Calculated properties

formula, symmetry, case, functional, remark, E_vac − E_F [eV]
Ag6 Ca1 Y2, "P6/mmm, hexagonal", "(10-10) slab, 21.0 Å film", r2SCAN+SOC, -, 3.76
Co1 Ir4 Ru4, "I4/mmm, tetragonal", "(1 1 0) slab, 11.3 Å film", HSE06, -, 5.41
Mo2 Si6 W1, "Fmmm, orthorhombic", "(0 1 0) slab, 7.8 Å film", WC, -, 4.49
Ni1 S3 Sn1 Ti1, -, "arsenic atom occupying a tin lattice site (AsSn) in a sheet, 1 in 6", r²SCAN, doubtful, 4.66